First-principles data

According to DFT (r2SCAN), Nb in the Σ7 (0001) twist grain boundary of HCP Ru (optimal segregation site, A = 1.33 nm² per solute atom) has a distance from the Nb solute to the nearest Ru atom of 2.60 Å, a Nb solute charge from Bader analysis of 1.30 e and a V_Voronoi of the Nb solute of 14.5 Å^3.